tetragonal HgNa2O2 [I4/mmm], hole carriers
functional: HSE06 with spin–orbit coupling
Seebeck coefficient at 900 K (doping 1e+18 per cm³): 868 μV/K
Seebeck coefficient at 900 K (doping 1e+19 per cm³): 669 μV/K
Seebeck coefficient at 900 K (doping 1e+20 per cm³): 471 μV/K
Seebeck coefficient at 900 K (doping 1e+21 per cm³): 274 μV/K

monoclinic BaPtP2O8 [C2/m], hole carriers
functional: r²SCAN with spin–orbit coupling
Seebeck coefficient at 900 K (doping 1e+18 per cm³): 777 μV/K
Seebeck coefficient at 900 K (doping 1e+19 per cm³): 579 μV/K
Seebeck coefficient at 900 K (doping 1e+20 per cm³): 380 μV/K
Seebeck coefficient at 900 K (doping 1e+21 per cm³): 182 μV/K

CaMgGe2O6 [C2/c], holes
functional: HSE06 with spin–orbit coupling
Seebeck coefficient at 900 K (doping 1e+18 per cm³): 800 μV/K
Seebeck coefficient at 900 K (doping 1e+19 per cm³): 602 μV/K
Seebeck coefficient at 900 K (doping 1e+20 per cm³): 404 μV/K
Seebeck coefficient at 900 K (doping 1e+21 per cm³): 208 μV/K

rhombohedral CdS [R3m], electron carriers
functional: r²SCAN with spin–orbit coupling
Seebeck coefficient at 900 K (doping 1e+18 per cm³): -409 μV/K
Seebeck coefficient at 900 K (doping 1e+19 per cm³): -220 μV/K
Seebeck coefficient at 900 K (doping 1e+20 per cm³): -79 μV/K

Cs2S2O8 [P21/c], electrons
functional: r²SCAN with spin–orbit coupling
remark: The electrons are so heavy that they may hop rather than move in bands, which the calculation assumes
Seebeck coefficient at 900 K (doping 1e+18 per cm³): -784 μV/K
Seebeck coefficient at 900 K (doping 1e+19 per cm³): -585 μV/K
Seebeck coefficient at 900 K (doping 1e+20 per cm³): -386 μV/K
Seebeck coefficient at 900 K (doping 1e+21 per cm³): -179 μV/K

orthorhombic BaSi2 [Pnma], electrons
functional: r²SCAN with spin–orbit coupling
remark: The undoped crystal's own electrons and holes change the coefficient by 10 μV/K or more up to 10¹⁸ per cm³ at 900 K, and the second set's often at heavier doping and lower temperature too. Those values hang on the gap, and on giving electrons and holes the same relaxation time. r2SCAN usually makes a gap too narrow. HSE06 gives these bands a gap of 1.28 eV
Seebeck coefficient at 900 K (doping 1e+18 per cm³): -559 μV/K
Seebeck coefficient at 900 K (doping 1e+19 per cm³): -538 μV/K
Seebeck coefficient at 900 K (doping 1e+20 per cm³): -345 μV/K
Seebeck coefficient at 900 K (doping 1e+21 per cm³): -161 μV/K

BaMg4Ge3 [P4/mmm], holes
functional: HSE06 with spin–orbit coupling
Seebeck coefficient at 900 K (doping 1e+18 per cm³): 31 μV/K
Seebeck coefficient at 900 K (doping 1e+19 per cm³): 35 μV/K
Seebeck coefficient at 900 K (doping 1e+20 per cm³): 63 μV/K
Seebeck coefficient at 900 K (doping 1e+21 per cm³): 105 μV/K

trigonal V2TiBaO8 [P-3m1], hole carriers
functional: HSE06 with spin–orbit coupling
Seebeck coefficient at 900 K (doping 1e+18 per cm³): 753 μV/K
Seebeck coefficient at 900 K (doping 1e+19 per cm³): 554 μV/K
Seebeck coefficient at 900 K (doping 1e+20 per cm³): 357 μV/K
Seebeck coefficient at 900 K (doping 1e+21 per cm³): 175 μV/K

cubic ordered In0.875Ga0.125P [F-43m], hole carriers
functional: r²SCAN with spin–orbit coupling
remark: The undoped crystal's own electrons and holes change the coefficient by 10 μV/K or more up to 10¹⁸ per cm³ at 900 K, and the second set's often at heavier doping and lower temperature too. Those values hang on the gap, and on giving electrons and holes the same relaxation time. r2SCAN usually makes a gap too narrow. HSE06 gives these bands a gap of 1.42 eV
Seebeck coefficient at 900 K (doping 1e+18 per cm³): 676 μV/K
Seebeck coefficient at 900 K (doping 1e+19 per cm³): 489 μV/K
Seebeck coefficient at 900 K (doping 1e+20 per cm³): 295 μV/K
Seebeck coefficient at 900 K (doping 1e+21 per cm³): 117 μV/K

monoclinic SnBa2SbP [P21/m], hole carriers
functional: r²SCAN with spin–orbit coupling
remark: The undoped crystal's own electrons and holes change the coefficient by 10 μV/K or more up to 10¹⁹ per cm³ at 300 K, up to 10²⁰ at 600 K and up to 10²⁰ at 900 K, and the second set's often at heavier doping and lower temperature too. Those values, of which some even have their sign reversed, hang on the gap, and on giving electrons and holes the same relaxation time. r2SCAN usually makes a gap too narrow. HSE06 gives these bands a gap of 0.23 eV
Seebeck coefficient at 900 K (doping 1e+18 per cm³): -84 μV/K
Seebeck coefficient at 900 K (doping 1e+19 per cm³): -68 μV/K
Seebeck coefficient at 900 K (doping 1e+20 per cm³): 90 μV/K
Seebeck coefficient at 900 K (doping 1e+21 per cm³): 55 μV/K

AgZn2GaSe4 [I-42m], electrons
functional: HSE06 with spin–orbit coupling
Seebeck coefficient at 900 K (doping 1e+18 per cm³): -380 μV/K
Seebeck coefficient at 900 K (doping 1e+19 per cm³): -194 μV/K
Seebeck coefficient at 900 K (doping 1e+20 per cm³): -66 μV/K

beta-NaBH4 [P42/nmc], electron carriers
functional: r²SCAN with spin–orbit coupling
Seebeck coefficient at 900 K (doping 1e+18 per cm³): -699 μV/K
Seebeck coefficient at 900 K (doping 1e+19 per cm³): -502 μV/K
Seebeck coefficient at 900 K (doping 1e+20 per cm³): -311 μV/K
Seebeck coefficient at 900 K (doping 1e+21 per cm³): -151 μV/K

pyrite-type OsS2, hole carriers
functional: HSE06 with spin–orbit coupling
Seebeck coefficient at 900 K (doping 1e+18 per cm³): -285 μV/K
Seebeck coefficient at 900 K (doping 1e+19 per cm³): 108 μV/K
Seebeck coefficient at 900 K (doping 1e+20 per cm³): 437 μV/K
Seebeck coefficient at 900 K (doping 1e+21 per cm³): 256 μV/K

vacancy-ordered double perovskite Cs2TeBr6, electron carriers
functional: r²SCAN with spin–orbit coupling
Seebeck coefficient at 900 K (doping 1e+18 per cm³): -656 μV/K
Seebeck coefficient at 900 K (doping 1e+19 per cm³): -458 μV/K
Seebeck coefficient at 900 K (doping 1e+20 per cm³): -262 μV/K
Seebeck coefficient at 900 K (doping 1e+21 per cm³): -83 μV/K

TlC4O2F2 [P-1], holes
functional: r²SCAN with spin–orbit coupling
Seebeck coefficient at 900 K (doping 1e+18 per cm³): 824 μV/K
Seebeck coefficient at 900 K (doping 1e+19 per cm³): 626 μV/K
Seebeck coefficient at 900 K (doping 1e+20 per cm³): 427 μV/K
Seebeck coefficient at 900 K (doping 1e+21 per cm³): 231 μV/K

CaB2S3O13 [P21/m], electrons
functional: r²SCAN with spin–orbit coupling
Seebeck coefficient at 900 K (doping 1e+18 per cm³): -590 μV/K
Seebeck coefficient at 900 K (doping 1e+19 per cm³): -393 μV/K
Seebeck coefficient at 900 K (doping 1e+20 per cm³): -206 μV/K
Seebeck coefficient at 900 K (doping 1e+21 per cm³): -82 μV/K